Simulation summary

hexagonal TiMo3N4 (space group #194) by MACE-MPA-0 (machine-learned potential) → arithmetic mean of the Voigt and Reuss shear moduli 177.5 GPa, Young's modulus (Voigt–Reuss–Hill average) 461.5 GPa, single-crystal elastic constant C11 606.6 GPa, single-crystal elastic constant C12 259.6 GPa, single-crystal elastic constant C13 247.1 GPa, single-crystal elastic constant C33 752.6 GPa
Ba2SrSn3O9 (space group P-3m1) by MACE-MPA-0 (machine-learned potential) → arithmetic mean of the Voigt and Reuss shear moduli 83.12 GPa, Young's modulus (Voigt–Reuss–Hill average) 206.8 GPa, max. Γ phonon freq. (computed cell) 710.3 cm-1, formation energy referenced to the Pm-3m phases of BaSnO3 and SrSnO3 1.737 meV/atom